Formula  Symmetry  System  Theory  Remark  Result
Ir7RhNi2  P3m1  -1.5% uniaxial strain parallel to [0001]  PBEsol  -  energy relative to the unstrained cell 3.791 meV/atom; uniaxial stress, positive in tension -6.517 GPa
In3Ga3PAs5  R3  +0.5% uniaxial strain parallel to [0001]  PBEsol  -  energy relative to the unstrained cell 0.212 meV/atom; uniaxial stress, positive in tension 0.598 GPa
IrAl2  Fm-3m  +2% uniaxial strain parallel to [111]  CHGNet 0.3.0 (machine-learned potential)  -  energy relative to the unstrained cell 0.439 meV/atom; uniaxial stress, positive in tension 0.549 GPa
SrMg4O5  C2/m  (001)-plane biaxial strain: +1.5%  rigid-ion Morse (force field)  -  energy relative to the unstrained cell 3.049 meV/atom; mean in-plane stress, positive in tension 2.805 GPa
Cr4NiGaC2  P-6m2  +1.5% uniaxial strain along [11-20]  PET-OMat-S (machine-learned potential)  -  energy relative to the unstrained cell 2.006 meV/atom; uniaxial stress, positive in tension 3.933 GPa
orthorhombic indium tungstate  -  (001)-plane biaxial strain: +1.5%  r2SCAN  -  energy relative to the unstrained cell 1.675 meV/atom; mean in-plane stress, positive in tension 0.945 GPa
LiBa4Bi3O12  Im-3m  -1% uniaxial strain parallel to [111]  PBEsol  -  energy relative to the unstrained cell 0.717 meV/atom; uniaxial stress, positive in tension -1.428 GPa
ordered Hf1.5Ti0.5CS  P-3m1  +2.4% biaxial strain in (0001), no Poisson relaxation  PBEsol  -  energy relative to the unstrained cell 21.09 meV/atom; mean in-plane stress, positive in tension 9.691 GPa
cubic SrNbO3  -  (001)-plane biaxial strain: -1%  MACE-MPA-0 (machine-learned potential)  -  energy relative to the unstrained cell 3.318 meV/atom; mean in-plane stress, positive in tension -4.027 GPa
BaHfAsPO8  Cm  (100)-plane biaxial strain: +0.8%  PET-OMat-S (machine-learned potential)  -  energy relative to the unstrained cell 0.853 meV/atom; mean in-plane stress, positive in tension 1.075 GPa
ScHf2VC4  P2/m  (010)-plane biaxial strain: -1.5%  SevenNet-0 (machine-learned potential)  -  energy relative to the unstrained cell 6.819 meV/atom; mean in-plane stress, positive in tension -6.293 GPa
HfTiZr4Si4  P4/m  +2% biaxial strain in the (001) plane  PET-OMat-S (machine-learned potential)  -  energy relative to the unstrained cell 10.02 meV/atom; mean in-plane stress, positive in tension 4.344 GPa
MoPt2-type VNi2  -  +4.5% shear, axes [010] and [100]  MEAM (force field)  doubtful: it relaxed to a cell whose proportions differ from the given one's by over 8%  energy relative to the unstrained cell 10.05 meV/atom; shear stress 5.881 GPa
K2SI3Br3  Fmm2  +2.4% biaxial strain in (001), no Poisson relaxation  r2SCAN  -  energy relative to the unstrained cell 3.241 meV/atom; mean in-plane stress, positive in tension 0.614 GPa
TaTiRu2  Pmma  (010)-plane biaxial strain: +1.5%  PET-MAD-S 1.6 (machine-learned potential)  -  energy relative to the unstrained cell 6.469 meV/atom; mean in-plane stress, positive in tension 4.372 GPa
LiF2H  R-3m  +4.5% biaxial strain in (11-20), no Poisson relaxation  PET-OMAD-S (machine-learned potential)  -  energy relative to the unstrained cell 15.51 meV/atom; mean in-plane stress, positive in tension 5.879 GPa
PdAuCu3  C2/c  +3% shear, axes [010] and [100]  EAM (force field)  -  energy relative to the unstrained cell 1.635 meV/atom; shear stress 1.292 GPa
Cd3Be2STe4  Cm  +3% shear, axes [010] and [100]  PET-OMAD-S (machine-learned potential)  -  energy relative to the unstrained cell 1.166 meV/atom; shear stress 0.458 GPa
Ta3W3Mo2  Immm  +1.2% uniaxial strain parallel to [001]  EAM (force field)  -  energy relative to the unstrained cell 2.151 meV/atom; uniaxial stress, positive in tension 3.494 GPa
KCdCrBr6  P312  (0001)-plane biaxial strain: +0.5%  SevenNet-l3i5 (machine-learned potential)  -  energy relative to the unstrained cell 0.192 meV/atom; mean in-plane stress, positive in tension 0.179 GPa
ordered Cd0.5Zn0.5S0.5Se0.5  R3m  +3.38% shear, axes [1-100] and [0001]  Stillinger-Weber (force field)  -  energy relative to the unstrained cell 2.743 meV/atom; shear stress 1.100 GPa
MnCo3  P63/mmc  +2% biaxial strain in (0001), no Poisson relaxation  r2SCAN  doubtful  energy relative to the unstrained cell 12.62 meV/atom; mean in-plane stress, positive in tension 8.547 GPa
Sr2AlNbO6  P4/mmm  +2% uniaxial strain along [001]  SevenNet-l3i5+D3(BJ) (machine-learned potential)  -  energy relative to the unstrained cell 2.861 meV/atom; uniaxial stress, positive in tension 3.717 GPa
K4CuAgSbBi  Cm  +1.5% uniaxial deformation along [001], cell otherwise fixed  PET-OMAD-S (machine-learned potential)  -  energy relative to the unstrained cell 0.593 meV/atom; uniaxial stress, positive in tension 0.378 GPa